1. LaNi₄Zn in P-6m2: r2SCAN rigidity modulus 54 GPa, elastic modulus 144 GPa
2. CdTi₂O₅ in Cmcm: r2SCAN rigidity modulus 52 GPa, elastic modulus 142 GPa
3. L12 TaCo₃ in Pm-3m: PBE rigidity modulus 141.3 GPa, elastic modulus 356 GPa
4. NiCoMn2O6 in R3: r2SCAN+U rigidity modulus 97 GPa, elastic modulus 251 GPa
5. ScW2Rh in P4mm: r2SCAN rigidity modulus 74.9 GPa, elastic modulus 199 GPa
6. Ti₂Nb₇V in P4mm: PBE rigidity modulus 17 GPa, elastic modulus 50 GPa
7. Ti2ZnB2 in Cmmm: r2SCAN rigidity modulus 153 GPa, elastic modulus 356 GPa
8. Mg₂Ir₂Ge in C2/c: r2SCAN rigidity modulus 44 GPa, elastic modulus 118 GPa
9. TaCoOsGe in F-43m: r2SCAN rigidity modulus 66 GPa, elastic modulus 183 GPa
10. Na₂OsIr₃B₄ in C2, no spin: r2SCAN rigidity modulus 36 GPa, elastic modulus 100 GPa
11. TlC₃F in R-3m: r2SCAN+rVV10 rigidity modulus 40 GPa, elastic modulus 99 GPa
12. Be₇B₂Se₁₀ in C2: r2SCAN rigidity modulus 58 GPa, elastic modulus 139 GPa
13. LiMo₂S₄F in P3m1: r2SCAN+rVV10 rigidity modulus 32 GPa, elastic modulus 79 GPa
14. antiperovskite Sc3InC in Pm-3m: r2SCAN+rVV10 rigidity modulus 91.1 GPa, elastic modulus 212 GPa
15. Tl₂WSe₄ in Pnma: r2SCAN+rVV10 rigidity modulus 8 GPa, elastic modulus 20 GPa
16. Y₂NiAl in Amm2: r2SCAN rigidity modulus 13 GPa, elastic modulus 38 GPa
17. ThMgSi in I4/mmm: r2SCAN rigidity modulus 57 GPa, elastic modulus 138 GPa
18. Eu₂FeN₂H₂ in I4/mmm: r2SCAN rigidity modulus 82 GPa, elastic modulus 202 GPa
19. CsYbCl₃ in Pm-3m: r2SCAN+rVV10 rigidity modulus 18 GPa, elastic modulus 45 GPa
20. MgTi₂Rh₅Pd₄ in Pmm2: r2SCAN rigidity modulus 94 GPa, elastic modulus 243 GPa
21. Co₂ZrAl in Fm-3m: r2SCAN rigidity modulus 98.4 GPa, elastic modulus 242 GPa
22. Eu₃SiO in Pm-3m: r2SCAN rigidity modulus 41.7 GPa, elastic modulus 102 GPa
23. AlB2-type CaGa₂: r2SCAN rigidity modulus 35 GPa, elastic modulus 85 GPa
24. SrPdF₄ in I4/mcm: r2SCAN rigidity modulus 24 GPa, elastic modulus 65 GPa
25. Y₃O₄Cl in R-3m: r2SCAN+rVV10 rigidity modulus 27.9 GPa, elastic modulus 74.5 GPa
26. LiBeF₃ in R-3c: r2SCAN rigidity modulus 30.8 GPa, elastic modulus 77 GPa
27. AuTl₂ in I4/mcm: r2SCAN rigidity modulus 8 GPa, elastic modulus 22 GPa
28. CaHf₂O₂ in R-3m: r2SCAN rigidity modulus 106 GPa, elastic modulus 262 GPa
29. Li₂TlFeO₄ in I-42m: r2SCAN rigidity modulus 29 GPa, elastic modulus 77 GPa
30. NbRe in Pm-3m: PBE rigidity modulus 132.1 GPa, elastic modulus 340 GPa
31. Ti4NbGaTe2 in C2/m: r2SCAN rigidity modulus 61 GPa, elastic modulus 159 GPa
32. VCoP in Pnma, no spin: PBE rigidity modulus 121 GPa, elastic modulus 311 GPa